MnNa3S8V3 (R-3m) by r2SCAN shifted to the HSE06 gap => calculated absorption onset energy minus bandgap 0.08 eV, absorption threshold for vertical transitions at α = 10 μm⁻¹ 1.12 eV, α_direct at λ = 589 nm 17 per μm, ideal PCE at 0.5 μm absorber thickness (direct transitions only) 25.8 %
InLaS3 (Pnma) by r2SCAN shifted to the HSE06 gap => calculated absorption onset energy minus bandgap 0.42 eV, absorption threshold for vertical transitions at α = 10 μm⁻¹ 3.15 eV, α_direct at λ = 589 nm 0.083 per μm, ideal PCE at 0.5 μm absorber thickness (direct transitions only) 14.2 %
cesium hexafluoroosmate(IV) (Cs2OsF6) (P-3m1) by r2SCAN shifted to the HSE06 gap => calculated absorption onset energy minus bandgap 4.30 eV, absorption threshold for vertical transitions at α = 10 μm⁻¹ 6.91 eV, α_direct at λ = 589 nm 0.00 per μm, ideal PCE at 0.5 μm absorber thickness (direct transitions only) 1.7 %
MgPbAt4 (C2/m) by r2SCAN shifted to the HSE06 gap+SOC => calculated absorption onset energy minus bandgap 0.20 eV, absorption threshold for vertical transitions at α = 10 μm⁻¹ 2.07 eV, α_direct at λ = 589 nm 11 per μm, ideal PCE at 0.5 μm absorber thickness (direct transitions only) 23.7 %
BrIPtTe (P21/m) by r2SCAN+rVV10 shifted to the HSE06 gap => calculated absorption onset energy minus bandgap 0.70 eV, absorption threshold for vertical transitions at α = 10 μm⁻¹ 1.28 eV, α_direct at λ = 589 nm 53 per μm, ideal PCE at 0.5 μm absorber thickness (direct transitions only) 5.8 %
AsHSr (R3m) by r2SCAN shifted to the HSE06 gap => calculated absorption onset energy minus bandgap 1.10 eV, absorption threshold for vertical transitions at α = 10 μm⁻¹ 2.61 eV, α_direct at λ = 589 nm 0.00 per μm, ideal PCE at 0.5 μm absorber thickness (direct transitions only) 6.4 %
KLaSr2Te4 (P2/m) by r2SCAN+rVV10 shifted to the HSE06 gap => calculated absorption onset energy minus bandgap 1.00 eV, absorption threshold for vertical transitions at α = 10 μm⁻¹ 2.77 eV, α_direct at λ = 589 nm 0.033 per μm, ideal PCE at 0.5 μm absorber thickness (direct transitions only) 6.5 %
HHoSe (P-6m2) by r2SCAN shifted to the HSE06 gap (remark: 4f levels left out) => calculated absorption onset energy minus bandgap 0.50 eV, absorption threshold for vertical transitions at α = 10 μm⁻¹ 3.77 eV, α_direct at λ = 589 nm 0.00 per μm, ideal PCE at 0.5 μm absorber thickness (direct transitions only) 6.2 %
Ba2BeS5Zr (Cmc21) by r2SCAN+rVV10 shifted to the HSE06 gap => calculated absorption onset energy minus bandgap 0.80 eV, absorption threshold for vertical transitions at α = 10 μm⁻¹ 3.21 eV, α_direct at λ = 589 nm 0.21 per μm, ideal PCE at 0.5 μm absorber thickness (direct transitions only) 11.8 %
zinc diarsenide (ZnAs2) (P43212) by r2SCAN shifted to the HSE06 gap => calculated absorption onset energy minus bandgap 0.20 eV, absorption threshold for vertical transitions at α = 10 μm⁻¹ 2.27 eV, α_direct at λ = 589 nm 1.8 per μm, ideal PCE at 0.5 μm absorber thickness (direct transitions only) 21.9 %
HgMoO8S2 (R-3) by r2SCAN+U shifted to the HSE06 gap => calculated absorption onset energy minus bandgap 0.02 eV, absorption threshold for vertical transitions at α = 10 μm⁻¹ 1.27 eV, α_direct at λ = 589 nm 7.6 per μm, ideal PCE at 0.5 μm absorber thickness (direct transitions only) 22.5 %
Cs2YbBrCl3 (I4mm) by r2SCAN shifted to the HSE06 gap+SOC => calculated absorption onset energy minus bandgap 0.27 eV, absorption threshold for vertical transitions at α = 10 μm⁻¹ 3.51 eV, α_direct at λ = 589 nm 0.00 per μm, ideal PCE at 0.5 μm absorber thickness (direct transitions only) 9.9 %
As2SrZn2 (I4/mmm) by r2SCAN shifted to the HSE06 gap => calculated absorption onset energy minus bandgap 0.71 eV, absorption threshold for vertical transitions at α = 10 μm⁻¹ 2.48 eV, α_direct at λ = 589 nm 5.8 per μm, ideal PCE at 0.5 μm absorber thickness (direct transitions only) 12.9 %
NaNp5S8 (I-4) by r2SCAN shifted to the HSE06 gap => calculated absorption onset energy minus bandgap 0.05 eV, absorption threshold for vertical transitions at α = 10 μm⁻¹ 2.11 eV, α_direct at λ = 589 nm 9.5 per μm, ideal PCE at 0.5 μm absorber thickness (direct transitions only) 23.1 %
CeS3 (Cmcm) by r2SCAN+rVV10 shifted to the HSE06 gap => calculated absorption onset energy minus bandgap 0.19 eV, absorption threshold for vertical transitions at α = 10 μm⁻¹ 1.86 eV, α_direct at λ = 589 nm 22 per μm, ideal PCE at 0.5 μm absorber thickness (direct transitions only) 26.4 %
EuKPSe4 (Pnma) by r2SCAN+rVV10 shifted to the HSE06 gap => calculated absorption onset energy minus bandgap 0.08 eV, absorption threshold for vertical transitions at α = 10 μm⁻¹ 1.82 eV, α_direct at λ = 589 nm 17 per μm, ideal PCE at 0.5 μm absorber thickness (direct transitions only) 26.0 %